Formula & Symmetry & Case & Functional & Remark & Result \\
\hline
perovskite SrHfO$_{3}$:Ce (1 Ce_Hf per 8 f.u.) & - & SG P-1, σ$_{ij}$ = 0 & PBEsol & not checked against measurements & frequency of the lowest optical mode at Γ in the 40-atom cell without LO-TO splitting 62 cm-1; highest Γ-point optical phonon frequency (40-atom cell, without LO-TO splitting) 793 cm-1 \\
diffusion of the interstitial C along the coincidence interface of Si-terminated CoSi2(111) with N-terminated WC-type TaN(0001) & - & domain-matched at 7:12 surface unit cells, 10.9° twist, TaN carrying strains of -2.2% and -2.2% & RPBE & the same calculation in r2SCAN missed its lab check; an idealized interface; a lower structure may exist; the clean interface may be only metastable & migration energy along [-101] 2.92 eV; migration energy along [1-21] 2.92 eV \\
zircon-type HfSiO$_{4}$ & - & $\mathrm{P_{Si}}$-$\mathrm{P_{Si}}$ complex, charge +1, spin 1/2, about C1 symmetry, nucleus: O with 1 P at 1.68 Å and 2 Hf at 2.13 to 2.15 Å, 1.68 Å from the atom with the most spin & HSE06 & this charge is never the stable one & ¹⁷O A-tensor eigenvalue of smallest magnitude -122 MHz; intermediate-magnitude principal value of the ¹⁷O hyperfine tensor -124 MHz; largest-magnitude principal value of the ¹⁷O hyperfine tensor -204 MHz; core contribution to the ¹⁷O Fermi contact term 20.2 MHz \\
Ge segregant at the Ta-terminated Mo(110)/WC-type TaN(0001) coincidence interface & - & A = 1.05 nm² per solute, coincidence lattice of 15:14 surface meshes, azimuthal rotation 0.4°, TaN strained by 1.4% and -0.7% & r2SCAN & not checked against measurements; an idealized interface, with no sites tried inside the TaN; the host has moments that may be an artifact & free-surface segregation energy, solute on the TaN fracture surface, referenced to a substitutional site in bulk molybdenum (negative if bound) -1.25 eV \\
ordered Hf$_{0.5}$Zr$_{0.5}$O$_{2}$ & Pc & $\mathrm{Ta_{Hf}}$-$\mathrm{Sc_{Hf}}$ complex, polar orthorhombic phase, Hf and Zr in alternate (001) planes, charge -1, spin 1/2, about C1 symmetry, nucleus: O with 1 Ta at 2.13 Å, 2 Zr at 2.15 to 2.24 Å and 1 Hf at 2.25 Å, 2.13 Å from the atom with the most spin & r²SCAN on HSE06 geometries & - & ¹⁷O nuclear quadrupole coupling e²Qq/h 0.89 MHz; spin density integrated over the atom's Voronoi cell 0.038 electrons \\
cleavage of SiH$_{2}$Cl$_{2}$* into SiH$_{2}$Cl* + Cl* on a NiSi$_{2}$(111) slab terminated by Si and pre-covered by 5.2 CH$_{2}$CHCH$_{2}$ per nm² & - & cell cross-section 1.15 nm^2 & RPBE//rev-vdW-DF2 & the layer has a lower arrangement that the search missed; the surface itself rearranges; the layer rearranges into a higher form than its reference, and a lower one may exist; the search may have missed a lower arrangement of the layer; the barrier may be too low, as DFT didn't follow the whole path & transition-state level on the energy profile, with the gas-phase reactant as zero 2.29 eV \\
near-interfacial V_O defect with one N atom added, a-HfO$_{2}$ on a-In$_{2}$O$_{3}$ & - & at a depth of 5.4 Å in amorphous HfO$_{2}$ from interface 1 & TASK & one site in one model; the passivant doesn't stay bonded at the defect; the defect moves or rebonds away from this site; a nearby site is lower; a lower state of another sort isn't counted; includes a wider rearrangement of the stack; an unsure charge correction; the same calculation in HSE06 missed its lab check & E(+5/+4) − E$_{V}$, with E$_{V}$ of amorphous In$_{2}$O$_{3}$ 1.09 eV \\
the reaction CH3CH2OH* → CH3CHOH* + H* on Ru(0001) precovered with 1.3 dmpd per nm² & - & 1.59 nm² cell, dmpd: 2,4-dimethylpentadienyl & r²SCAN+rVV10//rev-vdW-DF2 & not checked against measurements & ΔE$_{rxn}$ (species adsorbed separately) -0.28 eV \\
amorphous HfO2 with 6.7 OH per nm² & - & band of the bend of OH bonded to two Hf (the 3rd highest in wavenumber of 5 such; one mode per cell) at the reacting site before the step O-H* + MoO2Cl2 → O-MoO2Cl* + HCl, 1.2 nm² cell & PBEsol & such values missed their lab check in r2SCAN+rVV10; one small patch, and a learned potential made the glass & harm. freq. 726 cm-1 \\
the reaction SiH3N(CH3)2* → N(CH3)2* + SiH3* on Ni/Si-terminated NiSi(111) precovered with 2.6 PF3 per nm² & - & 1.16 nm² cell & harmonic transition-state theory on r²SCAN+rVV10//rev-vdW-DF2 & the same calculation in rev-vdW-DF2 missed its lab check on clean surfaces' barriers; the saddle has no imaginary mode on a rigid slab; the layer rearranges into a higher form than its reference, and a lower one may exist; may be too fast, as any rise to the separated fragments isn't counted & log10 of the reactive sticking coefficient at 300 °C, neglecting site blocking by the layer 0.0 \\
Nb cluster of 2 atoms on the hydroxylated α-Al$_{2}$O$_{3}$(0001) surface, with 15.3 bridging OH per nm² & - & - & r²SCAN+rVV10 & this method missed its lab check; reactions weren't searched for, so a lower one may exist & energy of the surface-bond-breaking configuration relative to the lowest-energy intact configuration -1.69 eV \\
orthorhombic TiSi$_{2}$ & Fddd & $\mathrm{V_{Ti}}$-$\mathrm{H_{i}}$ complex, a < b < c axis setting & RPBE + defect scattering theory & not checked against measurements & isotropic average of the dilute-limit defect resistivity per at.% 30.0 μΩ cm per at.% \\
zincblende GaP & F-43m & $\mathrm{H_{i}}$-$\mathrm{V_{Ga}}$ complex, charge -1, spin 1/2, about Cs symmetry, nucleus: Ga with 4 P at 2.34 to 2.39 Å, 5.83 Å from the atom with the most spin, mean of 2 alike & PBEsol on HSE06 geometries & the isotropic part lacks core polarization & ⁶⁹Ga isotropic hyperfine coupling 29.2 MHz; b(⁶⁹Ga) (axial hf term, A∥ = a + 2b) 4.75 MHz \\
wurtzite GaN & - & $\mathrm{Ir_{Ga}}$, charge 0, spin 1, about Cs symmetry, nucleus: N with 3 Ga at 1.91 to 1.96 Å and 1 Ir at 2.04 Å, 2.04 Å from the atom with the most spin, mean of 2 alike & HSE06 & - & integrated p spin density inside the atomic PAW sphere 0.080 electrons \\
Al on S's site in free-standing monolayer 1T-HfS2 & - & - & dielectric-dependent range-separated hybrid r²SCAN & depends on the cell's size; such values missed their lab check & (0/1−) acceptor level above the valence band 2.82 eV; (0/1−) acceptor level below the conduction band 0.23 eV; charge-state transition energy E(0/-1) on the absolute vacuum scale -4.67 eV \\
fcc Au & - & $\mathrm{V_{Au}}$-$\mathrm{Nb_{Au}}$ complex, at the global minimum of its migration energy profile & r2SCAN & the same calculation in PBEsol missed its lab check & relaxation volume ΔV$_{rel}$ -7.2 Å^3 \\
antipolar orthorhombic (Pbca) Hf$_{0.5}$Zr$_{0.5}$O$_{2}$ doped with 3.12 cat.% Sr, charge-compensated by oxygen vacancies on 1.56% of the O sites & - & on a (111) polar-phase template at +3% epitaxial strain, in its own energetically favored orientation, one Zr$_{16}$Hf$_{15}$SrO$_{63}$ quasirandom configuration & LDA & not checked against measurements & shortest lattice parameter of the pseudocubic cell 5.060 Å; middle pseudocubic lattice parameter 5.096 Å; maximum pseudocubic lattice parameter 5.269 Å \\
(CH$_{3}$)$_{3}$CN-precovered Mo(110) (2.9 (CH$_{3}$)$_{3}$CN per nm²) with adsorbed CH$_{3}$OH & - & cell cross-section 1.75 nm^2 & RPBE//rev-vdW-DF2 & the same calculation in rev-vdW-DF2 missed its lab check on clean surfaces & adsorption energy ΔE$_{ads}$ (exothermic negative) 0.48 eV \\
reaction HF* → F* + H* on Al/Cu-terminated θ-CuAl2(101) & - & - & harmonic transition-state theory on rev-vdW-DF2 & this method missed its lab check on barriers & base-10 logarithm of the forward reaction rate constant in s⁻¹ at 200 °C 12.7; base-10 logarithm of the forward reaction rate constant in s⁻¹ at 300 °C 12.5; base-10 logarithm of the forward reaction rate constant in s⁻¹ at 400 °C 12.4; log10 of the reverse rate coefficient in s⁻¹ per surface site at 300 °C, for unit coverages of the reacting species -0.6; log10 of the reactive uptake coefficient per gas-surface collision at T = 300 °C -0.1 \\
ligand-exchange reaction SiH(N(CH3)2)3 + AlCl3 → SiCl(N(CH3)2)3 + AlHCl2 in the gas phase & - & - & PBE0-D3(BJ)//ωB97X-D3(BJ) & not checked against measurements & 298 K reaction enthalpy 25.2 kJ/mol \\
reaction 2 RuCl4(g) + 11 AlH(CH3)2(g) → Ru2Al3(s) + 8 AlH(CH3)Cl(g) + 3/2 H2(g) + 14 CH3(g) & - & - & optB88-vdW//rev-vdW-DF2 & this method missed its lab check, putting depositions too far uphill & electronic contribution to the reaction energy 7.43 eV; reaction Gibbs energy at 200 °C with all gaseous species at partial pressures of 1 bar 0.11 eV; reaction Gibbs energy at 300 °C with all gaseous species at partial pressures of 1 bar -1.20 eV; reaction Gibbs energy at 400 °C with all gaseous species at partial pressures of 1 bar -2.48 eV \\
α-cristobalite SiO2(101) with 4.9 single silanols per nm² & - & band of the Si-O stretch of O bonded to Hf and Si (mixed with the Hf-O stretch of O bonded to Hf and Si; one mode per cell) at the reacting site after the step O-Hf(OMe)3* + H2O → O-Hf(OH)(OMe)2* + MeOH (earlier: Hf(OMe)4 monomer binds at O-H and loses OMe as MeOH), 1.6 nm² cell & r²SCAN+rVV10 & not checked against measurements; the product may have lower forms & infrared intensity I$_{⊥}$ (per cell, field perpendicular to the surface plane) 380 km/mol \\
MgO & Fm-3m & B on Mg's site next to Sc on Mg's site, charge 0, C1 symmetry & PBEsol at r²SCAN's lattice & - & interatomic distance d_B–O from the defect B, averaged over 2 adjacent O atoms 1.492 Å \\
cubic Cu & Fm-3m & suspended (110)-oriented film, 1.14 nm in thickness,, 9 layers of atoms, upper face decorated with ordered fluorine adatoms at an areal density of 5.5 nm⁻² & PBEsol on rescaled r²SCAN geometries & not checked against measurements & adsorption energy per F atom relative to ½ F$_{2}$ (negative = bound, no ZPE) -3.14 eV \\
amorphous Ga-Zn-O with Ga:Zn = 1:5 & - & O atom (bonded to 1 Ga and 3 Zn; 3.66 Å from the defect) at interstitial H (charge -1; as a hydroxyl; nearest metals Zn at 2.5 Å, Zn at 2.5 Å, Zn at 2.8 Å, Zn at 2.9 Å and Ga at 3.0 Å) & LAK on r²SCAN geometries & such values missed their lab check; a learned potential made the glass; metals trap two of the electrons, and in HSE06 such forms are almost never as stable as charge +1; includes a lasting rearrangement of the glass & electric quadrupole coupling constant C_Q of the O-17 nucleus 1.92 MHz \\
hydroxyl-covered monoclinic ZrO$_{2}$(-111) with a bridging OH density of 4.5 × 10¹⁴ cm⁻² & - & N atom (bonded to 2 C and Si, and to Zr of the surface; one of 2 alike) of intact adsorbed SiH(NMe2)3, at a coverage of 0.75/nm² & r²SCAN ΔSCF on r²SCAN+rVV10 geometries & not checked against measurements; a bond of the surface opens & E$_{B}$(N 1s) − E$_{B}$(N 1s, N bonded to 2 C and Si in gas-phase SiH(NMe2)3) 0.16 eV; initial-state component of the N 1s chemical shift with respect to N with one Si and 2 C neighbours in tris(dimethylamino)silane vapour 1.50 eV; ΔE$_{FS}$(N 1s) relative to N bonded to 2 C and Si in gaseous SiH(NMe2)3 -1.34 eV \\
sphalerite-type CdTe & - & $\mathrm{Zr_{Cd}}$, total spin moment of 0 μB in the +2 charge state and 1 μB in the +1 charge state & HISS & such values missed their lab check & E$_{rel}$ (q = +2, from the q = +1 geometry) 0.29 eV; HR factor, q = +2, starting at the q = +1 geometry 20; ħω_eff, charge state q = +2, along the +2/+1 configuration coordinate 14 meV; E$_{rel}$ (q = +1, from the q = +2 geometry) 0.30 eV; HR factor, q = +1, starting at the q = +2 geometry 20; ħω_eff, charge state q = +1, along the +2/+1 configuration coordinate 15 meV \\
amorphous Ga-Zn-O with Ga:Zn = 1:1 & - & O atom (bonded to 4 Zn; 1.65 Å from the defect) at interstitial H (charge +1; as a hydroxyl; nearest metals Ga at 2.4 Å, Zn at 2.6 Å, Zn at 2.6 Å, Ga at 2.6 Å and Zn at 2.7 Å) & r2SCAN & such values missed their lab check; a learned potential made the glass & electric quadrupole coupling constant C_Q of the O-17 nucleus 2.43 MHz; η (EFG) 0.85 \\
dissociation of adsorbed CHNH into HCN* and H* on Al-terminated NiAl(100) & - & - & rev-vdW-DF2 & not checked against measurements & ΔE$_{rxn}$ (species adsorbed separately) 0.39 eV \\
acetic acid-induced Mo–O scission in MoO$_{2}$(OH)-OMoO$_{2}$OH (a cluster mimicking MoO$_{3}$) in aqueous medium & - & explicit solvation by 3 extra H2O, etchant conc. 1 M, alternate mechanism to the lowest found, via initial addition of the new ligand to the metal & PBE0-D3(BJ)/SMD//B3LYP-D4 & this method missed its lab check; the metal has fewer neighbors than in many solids, so may react far more easily than its film; the metal may hold too few waters; ωB97M-V's barriers on metals are below measured ones; forms with a further bridge, which can be much lower, were left out & Gibbs energy of activation at 25 °C taken as the largest increase from the reactants or any preceding minimum 43.5 kJ/mol \\
zincblende InP & - & $\mathrm{Sc_{In}}$, charge 0, atom: In with 4 P at 2.56 Å, 4.2 Å from the defect & PBEsol ΔSCF on r²SCAN geometries & such values missed their lab check, which had only other elements; one k-point can split like atoms by about 0.3 eV & In 3d XPS chemical shift relative to the defect-free host 0.00 eV \\
gas-phase protolysis SiH(N(CH3)2)3 + HI → SiHI(N(CH3)2)2 + HN(CH3)2 & - & - & transition-state theory with Eckart tunneling on r²SCAN-D4//ωB97X-D3(BJ) & the same calculation in ωB97M-V missed its lab check on rates; overstated, as the saddle lies below the reactants & log10 k$_{HPL}$ at 100 °C (k in cm³/molecule/s) -12.4; log10 k$_{HPL}$ at 200 °C (k in cm³/molecule/s) -12.8; log10 k$_{HPL}$ at 300 °C (k in cm³/molecule/s) -13.0; log10 k$_{HPL}$ at 400 °C (k in cm³/molecule/s) -13.2 \\